First-principles data

one nickel atom adsorbed on the bare (001) face of β-phase Mo2N was studied in rev-vdW-DF2, where its adatom–Mo bond length (shortest) at the most stable site equals 2.51 Å, its z_ad − z_top(clean) at the lowest-energy site equals 1.05 Å, its Bader charge in the ground-state adsorption site equals -0.40 e and its magnitude of the Hirshfeld atomic spin population N↑ − N↓ of the adatom at the minimum-energy site equals 0.00 μ_B. an individual Mg atom on the (211) surface of Mo was studied in r2SCAN+rVV10 (remark: the program warned about an electronic state; the slab's magnetism may be an artefact), where its nearest-neighbour distance to Mo at the saddle point for the most facile hop equals 2.83 Å, its height above the topmost atom of the clean surface at the saddle point of the lowest-barrier hop equals 1.63 Å, its Bader charge at the saddle point of the lowest-barrier hop equals 1.13 e and its adatom local spin magnetic moment, magnitude, by Hirshfeld analysis at the saddle of the minimum-barrier hop equals 0.04 μ_B.